crystal	symmetry	case	method	result
AuAg2In	P4/mmm, #123	neutral Ne(i), 32-atom simulation cell	GAM	electronic DOS in a window of about ±0.4 eV centered on the Fermi energy 0.292 states/eV per atom
Zr5N2	P-1, #2	neutral V(N), 28-atom supercell, N-rich conditions	MACE-MPA-0 (machine-learned potential)	formation energy E_f 3.89 eV